Formula, Symmetry, System, Method, Result
Ca₂PdNiZn, Imm2, under an applied pressure of 5 GPa, r2SCAN+rVV10, D(E) averaged from about 0.2 eV below to about 0.2 eV above EF 0.437 states/eV per atom
CaPtGeSi₂, I4mm, fixed CaNiGeSi₂ cell, DFT-LDA, D(E) averaged from about 0.2 eV below to about 0.2 eV above EF 0.237 states/eV per atom
dimolybdenum nitride (Mo₂N), R3̄m, under an applied pressure of 2 GPa, HISS, D(E) averaged from about 0.2 eV below to about 0.2 eV above EF 0.388 states/eV per atom; mean magnitude of the group velocity on the Fermi surface 4.935 10⁵ m/s
Ti₂Rh₄SiGe, Cmmm, -, r2SCAN meta-GGA, D(E) averaged from about 0.2 eV below to about 0.2 eV above EF 0.371 states/eV per atom
ordered InP₀.₂₅Sb₀.₇₅, P3m1, fixed In₄AsSb₃ cell, mBEEF, D(E) averaged from about 0.2 eV below to about 0.2 eV above EF 0.039 states/eV per atom
Zr₃S₃SeTe₂, Cm, (001)-plane biaxial strain: +3%, rVV10, D(E) averaged from about 0.2 eV below to about 0.2 eV above EF 0.492 states/eV per atom; strain-induced change in total energy 18.44 meV per atom; mean in-plane stress σ∥ (positive = tensile) 3.477 GPa
Ir₂RhPt, I4̄m2, -, HSEsol, D(E) averaged from about 0.2 eV below to about 0.2 eV above EF 0.775 states/eV per atom; mean magnitude of the group velocity on the Fermi surface 5.954 10⁵ m/s
rock-salt SnSb, Fm-3m, -, r2SCAN meta-GGA, D(E) averaged from about 0.2 eV below to about 0.2 eV above EF 0.387 states/eV per atom; mean magnitude of the group velocity on the Fermi surface 14.45 10⁵ m/s
ZrGeSb, P4/nmm, -, DFT-LDA, D(E) averaged from about 0.2 eV below to about 0.2 eV above EF 0.346 states/eV per atom
SrPdCuGe₂, I4̄m2, under an applied pressure of 16 GPa, HSE06 hybrid DFT, D(E) averaged from about 0.2 eV below to about 0.2 eV above EF 0.320 states/eV per atom
RhIr2Al4, R-3m, -, HSE06 hybrid DFT, D(E) averaged from about 0.2 eV below to about 0.2 eV above EF 0.360 states/eV per atom
CaIrSn, P4/nmm, under an applied pressure of 4.5 GPa, HSE06 hybrid DFT, D(E) averaged from about 0.2 eV below to about 0.2 eV above EF 0.363 states/eV per atom